* cubic Os2ZrSi (space group #225): DD-RSH-CAM with spin-orbit coupling calculated smallest vertical gap relative to the band gap Eg, both from DD-RSH-CAM 0.57 eV
* C3H3O3N3 (space group C2/c): DD-RSH-CAM calculated smallest vertical gap relative to the band gap Eg, both from DD-RSH-CAM 0.00 eV
* ZnSnP2 (space group Cm): DD-RSH-CAM with spin-orbit coupling calculated smallest vertical gap relative to the band gap Eg, both from DD-RSH-CAM 0.02 eV
* orthorhombic In2GaN3 (space group #36): DD-RSH-CAM with spin-orbit coupling calculated smallest vertical gap relative to the band gap Eg, both from DD-RSH-CAM 0.00 eV
* tetragonal Zn4WN4Te (space group #82): DD-RSH-CAM with spin-orbit coupling calculated smallest vertical gap relative to the band gap Eg, both from DD-RSH-CAM 0.17 eV
* monoclinic Sn3O4F4 (space group #14): DD-RSH-CAM with spin-orbit coupling calculated smallest vertical gap relative to the band gap Eg, both from DD-RSH-CAM 0.00 eV
* V2W3O14 (space group R-3m): DD-RSH-CAM with spin-orbit coupling calculated smallest vertical gap relative to the band gap Eg, both from DD-RSH-CAM 0.00 eV
* tetragonal CsTl3F4 (space group #129): DD-RSH-CAM with spin-orbit coupling calculated smallest vertical gap relative to the band gap Eg, both from DD-RSH-CAM 0.08 eV